Calculated properties

rev-vdW-DF2//r2SCAN+rVV10 gives the reaction F* + H* → HF(g) (recombinative desorption) at facing atoms of two dimer rows (Ge-F and Sn-H) on Ge(001)-(2×1):H surface, apart from the reacting sites (surface supercell of 2.56 nm²) (remark: not checked against measurements; a state with two lone dangling bonds may have a lower, spin-polarized form) a reaction energy including product desorption of 1.54 eV, an energy of reaction to the adsorbed products (desorption not included) of 1.04 eV and a product desorption energy of 0.50 eV.

optB88-vdW//rev-vdW-DF2 gives the dissociation of adsorbed CH3CH into adsorbed CH3C and H on the Hf/N-terminated HfN(100) surface (remark: not checked against measurements) a ΔE_rxn (species adsorbed separately) of 0.58 eV.

rev-vdW-DF2 gives SiH4* → SiH3* + H* on Si-terminated IrSi(011) (b < a < c) with 7.6 Si nm⁻² preadsorbed (A = 1.57 nm²) (remark: not checked against measurements) a ΔE_rxn (species adsorbed separately) of -0.88 eV.

optB88-vdW//rev-vdW-DF2 gives the reaction Al(CH3CH(CH2)CH3)I* → Al(CH3CH(CH2)CH3)* + I* on Al/Cu-terminated θ-CuAl2(101) (remark: this method puts whole depositions too far uphill) a ΔE_rxn (species adsorbed separately) of 0.01 eV.

rev-vdW-DF2 predicts that the reaction cyclo[C(CH)CCHCHCH]* → cyclo[CCCHCHCH]* + CH* on Si-terminated ZrSi2(021) (axes c < a < b) (remark: not checked against measurements) has a ΔE_rxn (species adsorbed separately) of 0.10 eV.

r2SCAN+rVV10//rev-vdW-DF2 predicts that the breakup of surface-bound HCOOH into adsorbed HCO and OH fragments on the (0001) face of ruthenium already carrying 2.9 PF3 per square nanometer (A = 1.02 nm²) (remark: not checked against measurements) has a ΔE_rxn (species adsorbed separately) of -0.52 eV.

r2SCAN+rVV10 predicts that the reaction O-H* + (O)2Zr(C5H5)(NMe2)* → (O)3Zr(C5H5)* + HNMe2 (later ligand exchange; following O-H* + ZrCp(NMe2)3 → O-Zr(C5H5)(NMe2)2* + HNMe2 and then O-H* + O-Zr(C5H5)(NMe2)2* → (O)2Zr(C5H5)(NMe2)* + HNMe2; the grafted Zr is bonded to three O of the surface) on monoclinic HfO2(001) bearing 7.6 bridging OH per nm² (hydroxylated) (simulation cell of area 1.06 nm²) (remark: not checked against measurements) has a ΔE_rxn (to separated products) of 1.90 eV, a ΔE_rxn to the separated products at the best site found of 0.71 eV, a ΔEr to the adsorbed state, before desorption of 0.60 eV and a gaseous product desorption energy of 1.30 eV.

r2SCAN+rVV10 gives the reaction Na-O + HF → Na-F + H-O of one molecule with one Na-O bond in a-Na2Si2O5 (at one 2.24 Å bond picked as typical, with the attacked Na bonded to 5 O, and the leaving O to 1 Si and 4 Na at angles of 96°, 99°, 101° and 170° to the bond) (remark: this method missed its lab check on reaction energies; a learned potential made the glass; other bonds change too; the search is unsure in glasses with a metal; the molecule falls apart with no barrier; the attacked bond doesn't fully break) a ΔrE relative to the infinitely separated molecule and glass, negative if exoergic of -0.85 eV.